| compound | symmetry | method | computed band gap [eV] |
|---|---|---|---|
| Yb3Co | Pnma | r2SCAN | 0.00 |